DFT results

According to r2SCAN+rVV10, BaHgSe (space group P63/mmc) has a formation enthalpy of -1.50 eV/atom.
According to r²SCAN, the (0001) surface of Sn3Si2O(PO4)6 (space group R-3) has a WF of 7.89 eV.
At the r²SCAN level, Cs2GeSe3 (space group C2/m) shows a net magnetic moment μ of 0.00 μ_B/atom.
According to r²SCAN, TiCu2Si2 (space group I4/mmm) has a density ρ of 5.71 g/cm3, an energy above the lowest-energy combination of other phases of 67 meV atom⁻¹, a cohesive energy (E_coh) of 4.66 eV/atom and an electronic density of states at the Fermi level N(EF) of 0.22 per eV per atom.
According to r2SCAN+rVV10, the (0001) surface of Pt8Cu3Ag5 (space group R-3m) has a surface energy σ of 1.61 J m⁻².
According to r²SCAN, Cu2Mg11Zn15Te27 (space group R3m) has an elastic shear modulus of 19 GPa and a Young's modulus E of 50 GPa.
According to r²SCAN, Co3NiSi4 (space group Pm) has a formation enthalpy of -0.44 eV/atom.
At the r²SCAN level, post-perovskite NaIrO3 shows a volume per atom of 11.2 Å^3/atom.